DFT results

At the r2SCAN level, ZrTiNSe [R3m] shows a ρ0λ within the basal plane of 12.38 10⁻¹⁶ Ω m² and a c-axis resistivity–mean free path product of 13.01 10⁻¹⁶ Ω m².
According to HSE06, AuInPd2 [P4mm] has a cell volume per atom of 17 Å³ per atom.
At the PET-MAD-S 1.6 (machine-learned potential) level, PdSi [Pm-3m] (remark: without LO-TO splitting) shows a highest Γ-point phonon frequency of 171 1/cm.
At the PBEsol level, Al6P5As [C222] shows a cell volume per atom of 21 Å³ per atom.
At the r2SCAN level, Co2SbAsS2 [P21] (+2% uniaxial strain parallel to [001]) shows a min. optical phonon freq. at Γ (imag. as negative) of 127.3 1/cm.
At the LDA level, Ti2IrN [R-3m] (remark: doubtful: it includes the strain energy of another functional's geometry) shows a ΔEf of -1.4 eV per atom.
According to PET-OMat-S (machine-learned potential), Fe3CoNi [Cmcm] has a cell volume per atom of 11 Å³ per atom.
At the r2SCAN level, Ti3Mo3Al2 [Pmm2] (with the lattice vectors of W3Mo3Al2) shows a computed electronic band gap of 0.0 eV.
At the mBEEF level, Ga2SbS4 [I4/m] (+1.6% biaxial strain in the (001) plane) shows a cell volume per atom of 26 Å³ per atom.
At the PBEsol level, antiperovskite Li3OBr [Pm-3m] shows a computed electronic band gap of 4.3 eV.
According to PBEsol, RbInO2 [R3m] has an electron effective mass of 0.28 m0.
According to HISS, MnCrB2 [Amm2] has a computed electronic band gap of 0.0 eV.
According to r2SCAN+D3(BJ)-ATM, CsSrH2F [P4/mmm] (under an applied pressure of 0.5 GPa) has a min. optical phonon freq. at Γ (imag. as negative) of 51.03 1/cm, a direction-averaged optical dielectric constant of 2.784, a n_avg (long-wavelength limit, mean over directions) of 1.668 and an optical birefringence (extraordinary minus ordinary) of -0.008.
According to HSE06, Tl2PbI3Cl [Cm] has a highest Γ-point phonon frequency of the simulation cell of 144.9 1/cm.
According to PBEsol, AgZnSbO4 [I-4] has a bulk modulus B of 39 GPa.
At the PET-MAD-S 1.6 (machine-learned potential) level, ordered Mg0.8Cd0.2O [I4/m] shows a min. optical phonon freq. at Γ (imag. as negative) of 172.4 1/cm, a mean phonon thermal conductivity κph at a temperature of 300 K of 8.447 W/m-K, a phonon thermal conductivity perpendicular to the c-axis at room temperature of 7.697 W/m-K, a lattice thermal conductivity in the c direction at room temperature of 9.948 W/m-K and a mean κ_lat of the monoisotopic crystal at room temperature of 8.599 W/m-K.